Crystal, Case, Theory, Remark, Result
free-standing (010) slab of polar orthorhombic (Pca21) ZrO2 with 2 cation layers, "polar c axis, 2 O replaced with F (2 F per O) on each face of a 27 Å² surface cell", HSE06 on r²SCAN+rVV10 geometries, "not checked against measurements; the film left that phase as it relaxed, and what it became depends on the search; rough, as the bare film leaves this phase", "energy change from the bare film (per O replaced by 2 F, taking up HF and giving off H2O, negative if favorable) -2.190 eV"
a free-standing (001) film of 6 cation layers cut from polar orthorhombic (Pca21) HfO2, "polar axis c, with 4 H2O taken up on each face per 26 Å² cell, faces named by its polarization as cut", HSE06 on r²SCAN+rVV10 geometries, "the same calculation in r2SCAN+rVV10 missed its lab check; the film left that phase as it relaxed, and what it became depends on the search; rough, as the bare film leaves this phase", "energy change from the bare film (per H2O taken up, negative if favorable) -0.893 eV"
free-standing (101) slab of polar orthorhombic (Pca21) Hf0.5Zr0.5O2 with 8 cation layers, "polar c axis, layer-by-layer Hf/Zr ordering, 2 adsorbed H2O per face per 37 Å² surface unit cell", r²SCAN on r²SCAN+rVV10 geometries, the same calculation in r2SCAN+rVV10 missed its lab check; includes the effect of the field from its faces' net charge; it may have no barrier to the lower form; only metastable, "energy change from the bare film (per H2O taken up, negative if favorable) -1.700 eV"